First-principles data

Ni2Al3 [P-3m1], Al migration by the vacancy mechanism, self-diffusion; r²SCAN (remark: not checked against measurements; activation energies built on it missed their lab check); in-plane migration barrier, (001) plane 0.73 eV; upper bound on the 3D migration barrier 1.04 eV
gaseous Hf(NMe2)3(SMe), name: tris(dimethylamido)(methanethiolato)hafnium; ωB97X-D3(BJ); distance from the Hf centre to the nearest ligand N atom 2.020 angstrom; center-to-ligand d_max(Hf–N) 2.031 angstrom; Hf–S separation 2.477 angstrom; smallest nitrogen–hafnium–nitrogen angle 108 degrees; largest N–Hf–N bond angle 111 degrees; minimum N-Hf-S angle 108 degrees
AbC CbA-derived PtSSe/PtS2 bilayer with the upper PtSSe layer translated by 5/6 of the long diagonal, S-Pt-Se from the bottom, upper-case anion and lower-case cation sites, lettered from below, strained to a common lattice, AbC AcB located at 1/3; r2SCAN+rVV10 (remark: not checked against measurements); total energy relative to the AbC AcB stacking 72.88 meV per unit cell; distance from the top atomic plane of the lower layer to the bottom atomic plane of the upper layer 3.390 angstrom; change in electrostatic potential from the bottom vacuum to the top vacuum 701.4 mV
Ge-I, substitutional Re, ground-state structure at each charge state q; r²SCAN; Ω_rel at q = 0 0.4 Å^3; minimum dE_f/dε over defect orientations for biaxial tensile strain in the (001) plane, charge state 0 -8 meV/%; (dE_f/dε_∥)_max over orientations, (001) biaxial strain, tension positive, q = 0 8 meV/%; strain derivative of the defect formation energy for uniaxial stress along [110] (tensile strain positive), charge state 0, minimum over defect orientations -4 meV/%; dE_f/dε for uniaxial stress ∥ [110] (ε > 0 in tension, q = 0, max. over orientations) 4 meV/%
alpha-quartz GeO2, defect pair of a N-for-O substitution and a N-for-O substitution, charge +1, C1 symmetry, local vibrational mode: the 5th highest of 5, in a phonon gap; r²SCAN (remark: its lab check passed, but had no case like this); ν_harm 351 cm^-1; vibrational frequency in the harmonic approximation with both defect N atoms labeled as ¹⁵N rather than ¹⁴N 343 cm^-1
(100) silicon with a 2×1 dimer reconstruction and every dimer atom singly F-terminated, etch step (*Si)SiF3 + Br2(g) → *SiBr + SiBrF3(g) (Br2 breaking the last Si-Si back bond; once the site has reacted with 2 F2), 1.18 nm² surface cell; r2SCAN+rVV10; ΔZPE for reactant adsorption 0.01 eV
bare (111)-oriented copper surface, O atom (in CO; bonded to C) of the adsorbed product of the step Ni(CO)4 → Ni(CO)3* + CO*, θ = 1.14 nm⁻²; PBEsol ΔSCF on r2SCAN+rVV10 geometries (remark: not checked against measurements; the product may have lower forms); ΔBE(O 1s) vs. O bonded to C in Ni(CO)4(g) (adsorbate-free surface work function Φ added) -3.99 eV
bare (110)-oriented tungsten surface, surface W atom (bonded to 10 W, and to 2 C of the adsorbate; 0.1 Å above the adsorbate-free surface's top heavy atom) beside intact adsorbed Ru(EtCp)2, θ = 0.88 nm⁻²; PBEsol ΔSCF on r2SCAN+rVV10 geometries (remark: its lab check passed, but had no case like this; partly dissociated, with a bond stretched by over 18%); W 4f7/2 core-level shift with respect to the substrate line -0.20 eV